compound, system, method, remark, segregation energy from the same sort of site in bulk NiSi (negative if bound) (most stable site) [eV]
MnP-type NiSi (101) twin boundary with Mn in place of Ni, segregant areal density 0.99 nm^-2, r²SCAN, not checked against measurements; a lower structure may exist; the solute's site lies off the boundary plane; the functionals disagree on the sign, -0.04